First-principles data

Task: estimate the vdW-DF3-opt1 result for C2TaTi3 (space group P6_3/mmc).
Answer: density of states N(E) averaged over approximately E_F ± 0.4 eV 0.596 states/eV per atom

Task: estimate the DFT-r2SCAN result for Pd5Ti3 (space group Ibam).
Answer: density of states N(E) averaged over approximately E_F ± 0.4 eV 0.710 states/eV per atom

Q: What does HSE06+D3(BJ) give for ZrSn3Te7S (space group Pm)?
A: The density of states N(E) averaged over approximately E_F ± 0.4 eV is 0.391 states/eV per atom.

Task: estimate the DFT-r2SCAN result for SSc (space group P6_3/mmc).
Answer: density of states N(E) averaged over approximately E_F ± 0.4 eV 0.407 states/eV per atom

Task: estimate the DFT-HSE06 result for O at the N position in IN2Sr2 (space group C2/c) (1/12 substitution) (remark: doubtful: the cells may differ in a second way, such as a distortion that only some of them made, so their differences needn't come from the stated change).
Answer: density of states N(E) averaged over approximately E_F ± 0.4 eV 0.128 states/eV per atom

Task: estimate the DFT-r2SCAN result for Au3BaSi (space group R3).
Answer: density of states N(E) averaged over approximately E_F ± 0.4 eV 0.326 states/eV per atom

Q: What does DFT-PBEsol give for Cu at the Mo position in D019 Co3Mo (x_Cu = 25%)?
A: The density of states N(E) averaged over approximately E_F ± 0.4 eV is 1.134 states/eV per atom, the DOS spin polarization near E_F is -28.10 %, the total magnetization of the cell is 8.399 μB and the largest local spin magnetic moment μ_spin is 1.117 μB.

Task: estimate the r2SCAN+D3(BJ)-ATM result for a neutral vacant Ir site (site 2 of 2) in Ir6MoRh (space group P-6m2) (periodic cell with 24 atoms).
Answer: density of states N(E) averaged over approximately E_F ± 0.4 eV 0.927 states/eV per atom

Q: What does DFT-r2SCAN give for Ir2NiCu2Al3 (space group Cmm2)?
A: The density of states N(E) averaged over approximately E_F ± 0.4 eV is 0.489 states/eV per atom.

Task: estimate the DFT-r2SCAN result for Mn at the Fe position in FeNiPt2 (space group P4mm) (1/8 substitution) (remark: doubtful: the cells may differ in a second way, such as a distortion that only some of them made, so their differences needn't come from the stated change).
Answer: density of states N(E) averaged over approximately E_F ± 0.4 eV 0.757 states/eV per atom and total magnetization of the cell 37.66 μB

Task: estimate the DFT-PBEsol result for Cu6GeZn5 (space group P2/m).
Answer: density of states N(E) averaged over approximately E_F ± 0.4 eV 0.244 states/eV per atom

Q: What does HSE03 give for AlCrMn (space group I4mm)?
A: The density of states N(E) averaged over approximately E_F ± 0.4 eV is 0.494 states/eV per atom.

Q: What does DFT-r2SCAN give for Ce at the La position in InLa2Rh2 (space group P4/mbm) (1/12 substitution)?
A: The density of states N(E) averaged over approximately E_F ± 0.4 eV is 0.646 states/eV per atom.

Task: estimate the DFT-PBEsol result for Bi at the Ge position (site 10 of 12) in Ge3Sn (space group Cm) (1/36 substitution).
Answer: density of states N(E) averaged over approximately E_F ± 0.4 eV 0.143 states/eV per atom

Task: estimate the BEEF-vdW result for a neutral vanadium-on-Mo antisite (site 2 of 3) in Mo6TaV (space group P4/mmm) (periodic cell with 32 atoms).
Answer: density of states N(E) averaged over approximately E_F ± 0.4 eV 0.575 states/eV per atom

Q: What does DFT-r2SCAN give for AsCu6SbSe8 (space group Amm2)?
A: The density of states N(E) averaged over approximately E_F ± 0.4 eV is 0.509 states/eV per atom and the E_mix (ref. Cu3AsSe4 and Cu3SbSe4, both Pmm2) is 1.587 meV per atom.

Task: estimate the DFT-PBEsol result for Ag substituting for Rh (site 1 of 2) in La8Rh5Co (space group I-4) (1 in 10).
Answer: density of states N(E) averaged over approximately E_F ± 0.4 eV 0.619 states/eV per atom

Q: What does DFT-HSE06 give for AuCo4Ru4 (space group I4/mmm)?
A: The density of states N(E) averaged over approximately E_F ± 0.4 eV is 0.691 states/eV per atom and the E_mix (ref. Ru4Au5 and Ru4Co5, both I4/mmm) is 535.0 meV per atom.

Task: estimate the r2SCAN+rVV10 result for a neutral Co vacancy (4-fold site) in Co9B2Si4 (space group I-42m) (30-atom cell).
Answer: density of states N(E) averaged over approximately E_F ± 0.4 eV 0.520 states/eV per atom, DOS spin polarization near E_F -24.91 %, total magnetization of the cell 11.98 μB and largest local spin magnetic moment μ_spin 1.063 μB

Task: estimate the DFT-HSE06 result for a neutral In vacancy in Pt5InBi (space group P4/mmm) (28-atom cell).
Answer: density of states N(E) averaged over approximately E_F ± 0.4 eV 0.338 states/eV per atom

Task: estimate the DFT (LDA) result for a neutral native Ta interstitial in NbSi2TaY2 (space group P-4m2) (periodic cell with 24 atoms).
Answer: density of states N(E) averaged over approximately E_F ± 0.4 eV 0.668 states/eV per atom

Q: What does DFT-PBEsol give for P at the O position (site 1 of 4) in IrO4Y (space group P2_1/c) (1/32 substitution)?
A: The density of states N(E) averaged over approximately E_F ± 0.4 eV is 0.531 states/eV per atom.

Q: What does DFT (LDA) give for AsIn7Sb6 (space group Cm)?
A: The density of states N(E) averaged over approximately E_F ± 0.4 eV is 0.075 states/eV per atom.

Q: What does DFT-PBEsol give for Ca substituting for La in NaLaFeWO6 (space group P21) (1 in 4)?
A: The density of states N(E) averaged over approximately E_F ± 0.4 eV is 0.249 states/eV per atom, the DOS spin polarization near E_F is -99.07 %, the total magnetization of the cell is 17 μB and the largest local spin magnetic moment μ_spin is 3.586 μB.

Task: estimate the DFT-PBEsol result for a neutral O interstitial in Pt5Ag3 (space group Cm) (32-atom cell).
Answer: density of states N(E) averaged over approximately E_F ± 0.4 eV 0.726 states/eV per atom

Task: estimate the DFT-PBEsol result for As5La8S3 (space group R-3m).
Answer: density of states N(E) averaged over approximately E_F ± 0.4 eV 0.347 states/eV per atom, Voigt–Reuss–Hill shear modulus 44.21 GPa, Young's modulus (Voigt–Reuss–Hill average) 111.4 GPa, elastic stiffness coefficient c11 133.8 GPa, elastic stiffness coefficient c12 41.04 GPa and elastic stiffness coefficient c13 58.05 GPa

Task: estimate the r2SCAN+D3(BJ) result for Sn substituting for Al (site 1 of 5) in Ti3Ru8Al5 (space group I4mm) (1 in 10).
Answer: density of states N(E) averaged over approximately E_F ± 0.4 eV 0.612 states/eV per atom

Q: What does DFT-PBEsol give for Ga at the Hg position in HgIn4SeTe2 (space group P2/m) (1/4 substitution)?
A: The density of states N(E) averaged over approximately E_F ± 0.4 eV is 0.365 states/eV per atom.

Q: What does r2SCAN+rVV10 give for Si at the O position (site 1 of 2) in BaNi4O8 (space group R-3m) (1/16 substitution)?
A: The density of states N(E) averaged over approximately E_F ± 0.4 eV is 0.154 states/eV per atom, the DOS spin polarization near E_F is 48.24 %, the total magnetization of the cell is 10 μB and the largest local spin magnetic moment μ_spin is 1.596 μB.

Task: estimate the r2SCAN+D3(BJ)-ATM result for Br at the S position (site 2 of 3) in PdS6Ta2 (space group C2/m) (1/18 substitution).
Answer: density of states N(E) averaged over approximately E_F ± 0.4 eV 0.158 states/eV per atom

Task: estimate the DFT-r2SCAN result for Co3FeNi3Pt (space group P2/m).
Answer: density of states N(E) averaged over approximately E_F ± 0.4 eV 0.835 states/eV per atom, DOS spin polarization near E_F -66.58 % and largest local spin magnetic moment μ_spin 3.048 μB

Task: estimate the DFT-PBEsol result for Ir4Ni5 (space group I4/mmm).
Answer: density of states N(E) averaged over approximately E_F ± 0.4 eV 1.454 states/eV per atom